First-principles data

hydrolytic cleavage of the boron–oxygen bond of the B2O3 model compound B(OH)2-OB(OH)2 by H3O⁺ in aqueous acid, plus 3 explicit H2O, etchant conc. 1 M, proceeding associatively | LC-ωPBE-D3(BJ)/SMD//B3LYP-D4 (remark: this method missed its lab check; probably too high, as the hydronium must stay beside the bond) | ΔG of the product complex vs. separated reactants (25 °C): 30.1 kJ mol⁻¹
wet-etch step in which aqueous F⁻ breaks the Si-Ge bond of the SiGe cluster model SiH(GeH3)(OH)-GeH3, plus 3 explicit H2O, etchant conc. 1 M, proceeding associatively | ωB97M-V/SMD//B3LYP-D4 (remark: this method missed its lab check) | ΔG of the product complex vs. separated reactants (25 °C): -49.8 kJ mol⁻¹
the aqueous cleavage of the Zr-O bond of Zr(OH)3-OZr(OH)3 (a cluster model of ZrO2) by HF2⁻ with NH4⁺, 3 further explicit waters, etchant at 1 mol/L, its parts already together, a path on which the metal first binds the new group | ωB97M-V/SMD//B3LYP-D4 (remark: this method missed its lab check; includes the metal's uptake of water; the metal may hold too few waters; forms with a further bridge, which can be much lower, were left out) | ΔG of the product complex vs. separated reactants (25 °C): -100.9 kJ mol⁻¹
hydrolytic Ge–O scission in aqueous acid (H3O⁺) of the Ge(OH)2F-OSiH3 cluster representing the oxide of SiGe, plus 3 explicit H2O, etchant conc. 1 M, proceeding associatively | ωB97M-V/SMD//B3LYP-D4 (remark: this method missed its lab check; probably too high, as the hydronium must stay beside the bond) | ΔG of the product complex vs. separated reactants (25 °C): 47.2 kJ mol⁻¹
cleavage of the Si–Si bond in the Si cluster model Si(OH)3-SiH3 by aqueous OH⁻, plus 2 explicit H2O, etchant conc. 1 M, proceeding associatively | PBE0-D3(BJ)/SMD//B3LYP-D4 (remark: this method missed its lab check) | ΔG of the product complex vs. separated reactants (25 °C): -106.9 kJ mol⁻¹
aqueous Si(OSiH3)3-OH + HF2⁻ reaction (Si–O cleavage, SiO2 cluster model), plus 3 explicit H2O, etchant conc. 1 M, proceeding associatively | DLPNO-CCSD(T)/CBS//B3LYP-D4 plus ωB97M-V/SMD solvation (remark: this method missed its lab check) | ΔG of the product complex vs. separated reactants (25 °C): 1.6 kJ mol⁻¹
aqueous cleavage of the Si-O bond of Si(OH)2-O in the ring Si(OH)2O(SiH2O)3 (a cluster model of SiO2) by HF, plus 3 explicit H2O, etchant conc. 1 M, proceeding associatively | LC-ωPBE-D3(BJ)/SMD//B3LYP-D4 (remark: this method missed its lab check) | ΔG of the product complex vs. separated reactants (25 °C): 15.1 kJ mol⁻¹
splitting of the germanium model compound GeH(OH)2-GeH3 at the Ge-Ge bond by the HF2⁻ anion in water, plus 3 explicit H2O, etchant conc. 1 M, proceeding associatively | r2SCAN-D4/SMD//B3LYP-D4 (remark: this method missed its lab check) | ΔG of the product complex vs. separated reactants (25 °C): -15.0 kJ mol⁻¹
aqueous cleavage of the Sb-O bond of Sb(OH)2-OSb(OH)2 (a cluster model of the native oxide of a III-V compound of Sb) by acid hydrolysis with H3O⁺, plus 3 explicit H2O, etchant conc. 1 M, proceeding associatively | ωB97M-V/C-PCM//B3LYP-D4 (remark: this method missed its lab check; probably too high, as the hydronium must stay beside the bond) | ΔG of the product complex vs. separated reactants (25 °C): 21.5 kJ mol⁻¹
reaction of H3PO4 with NbO(OH)2–ONbO(OH)2 (model compound for Nb2O5) that cleaves the Nb–O linkage in aqueous solution, pathway with the entering group first bound to the metal, at 1 M etchant with 3 more explicit waters | ωB97M-V/SMD//B3LYP-D4 (remark: this method missed its lab check; includes the metal's uptake of water; the metal may hold too few waters; forms with a further bridge, which can be much lower, were left out) | ΔG of the product complex vs. separated reactants (25 °C): -5.2 kJ mol⁻¹
the aqueous cleavage of the Si-Si bond of SiH2(OH)-SiF3 (a cluster model of silicon) by HF, 3 further explicit waters, etchant at 1 mol/L, associative path | ωB97M-V/C-PCM//B3LYP-D4 (remark: this method missed its lab check) | ΔG of the product complex vs. separated reactants (25 °C): -110.1 kJ mol⁻¹
silicon nitride wet-etch step in which aqueous F⁻ with NH4⁺ breaks the Si-N bond of the model cluster Si(OH)3-N(SiH3)2, 3 additional explicit water molecules, 1 M preassociated etchant, associative pathway | r2SCAN-D4/SMD//B3LYP-D4 (remark: this method missed its lab check) | ΔG of the product complex vs. separated reactants (25 °C): -9.9 kJ mol⁻¹
the aqueous cleavage of the Si-Ge bond of Si(GeH3)2F-GeH3 (a cluster model of SiGe) by F⁻, 3 further explicit waters, etchant at 1 mol/L, associative path | ωB97M-V/C-PCM//B3LYP-D4 (remark: this method missed its lab check) | ΔG of the product complex vs. separated reactants (25 °C): -81.2 kJ mol⁻¹
aqueous-phase rupture of the Si–Ge linkage in Si(GeH3)(OH)2-GeH3, a cluster mimicking SiGe, by HF2⁻ in the presence of NH4⁺, 3 additional explicit water molecules, 1 M preassociated etchant, associative pathway | ωB97M-V/C-PCM//B3LYP-D4 (remark: this method missed its lab check) | ΔG of the product complex vs. separated reactants (25 °C): -82.5 kJ mol⁻¹
cleavage of the Si–N bond of the silicon nitride cluster model Si(NH2)(OH)2-N(SiH3)2 by HF in aqueous solution, plus 3 explicit H2O, etchant conc. 1 M, proceeding associatively | ωB97M-V/SMD//B3LYP-D4 (remark: this method missed its lab check) | ΔG of the product complex vs. separated reactants (25 °C): -70.2 kJ mol⁻¹
the aqueous cleavage of the Ga-O bond of GaF2(H2O)-OGa(OH)2(H2O) (a cluster model of Ga2O3) by HF2⁻, 3 further explicit waters, etchant at 1 mol/L, a path on which the metal first binds the new group | ωB97M-V/C-PCM//B3LYP-D4 (remark: this method missed its lab check; includes the metal's uptake of water; the metal may hold too few waters; forms with a further bridge, which can be much lower, were left out) | ΔG of the product complex vs. separated reactants (25 °C): -43.4 kJ mol⁻¹
Si–N bond cleavage in Si(NH2)2F-NHSiH3 (a silicon nitride cluster model) by HF2⁻ with NH4⁺ in aqueous solution, 3 additional explicit water molecules, 1 M preassociated etchant, associative pathway | ωB97M-V/C-PCM//B3LYP-D4 (remark: this method missed its lab check) | ΔG of the product complex vs. separated reactants (25 °C): -101.2 kJ mol⁻¹
wet-etch step in which aqueous F⁻ breaks the Si-Ge bond of the SiGe cluster model SiH2(OH)-Ge(SiH3)3, plus 3 explicit H2O, etchant conc. 1 M, proceeding associatively | LC-ωPBE-D3(BJ)/SMD//B3LYP-D4 (remark: this method missed its lab check) | ΔG of the product complex vs. separated reactants (25 °C): -20.5 kJ mol⁻¹
hydrolytic cleavage of the silicon–oxygen bond of the SiO2 model compound Si(OSiH3)(OH)F-OSiH3 by H2O in an aqueous medium, +3 explicit H2O, pure H2O, associative | r2SCAN-D4/SMD//B3LYP-D4 (remark: this method missed its lab check) | ΔG of the product complex vs. separated reactants (25 °C): 13.0 kJ mol⁻¹
aqueous cleavage of the Si-O bond of Si(OPO(OH)2)(OSiH3)2-OSiH3 (a cluster model of SiO2) by acid hydrolysis with H3O⁺, plus 3 explicit H2O, etchant conc. 1 M, proceeding associatively | ωB97M-V/C-PCM//B3LYP-D4 (remark: this method missed its lab check; probably too high, as the hydronium must stay beside the bond) | ΔG of the product complex vs. separated reactants (25 °C): 35.7 kJ mol⁻¹
aqueous etch step in which H2O, aided by the F⁻ ion, breaks the Si-O bond of the SiO2 model cluster Si(OSiH3)2F-OSiH3, plus 3 explicit H2O, etchant conc. 1 M, proceeding associatively | LC-ωPBE-D3(BJ)/SMD//B3LYP-D4 (remark: this method missed its lab check) | ΔG of the product complex vs. separated reactants (25 °C): 27.8 kJ mol⁻¹
cleavage of the Si–Si bond in the Si cluster model Si(SiH3)(OH)F-SiH3 by aqueous HF2⁻, plus 3 explicit H2O, etchant conc. 1 M, proceeding associatively | ωB97M-V/C-PCM//B3LYP-D4 (remark: this method missed its lab check) | ΔG of the product complex vs. separated reactants (25 °C): -132.0 kJ mol⁻¹
hydrolytic Si–N scission by the acid H3O⁺(aq) in a Si(NHSiH3)2(NH2)-NHSiH3 cluster representing silicon nitride, plus 3 explicit H2O, etchant conc. 1 M, proceeding associatively | ωB97M-V/SMD//B3LYP-D4 (remark: this method missed its lab check) | ΔG of the product complex vs. separated reactants (25 °C): -57.5 kJ mol⁻¹
Si–H bond-breaking reaction between the F⁻ anion and Si(OH)2F-H with water as solvent, plus 3 explicit H2O, etchant conc. 1 M, proceeding associatively | LC-ωPBE-D3(BJ)/SMD//B3LYP-D4 (remark: this method missed its lab check) | ΔG of the product complex vs. separated reactants (25 °C): -78.5 kJ mol⁻¹